Simulation summary

At the PBE level, NbTaK6Se16 (C2) shows an enthalpy of formation of -0.7 eV atom⁻¹. According to PBE, ZrTiSi4 (F222) (+1.2% uniaxial strain along [100]) has a lattice constant a of 5.030 angstrom, a lattice parameter b of 8.501 angstrom, a c lattice constant of 8.772 angstrom, a density of 4.452 g cm⁻³, a mean NN distance of 2.609 angstrom and a minimum first-shell distance around Ti of 2.641 angstrom. According to PBE, MoWRu4Co2 (P-6m2) (-2% biaxial strain in the (0001) plane) has a strain perpendicular to the (0001) plane of 1.378 %. According to PBE, Cr2Ta3C (P4_132) has an enthalpy of formation of -0.1 eV atom⁻¹.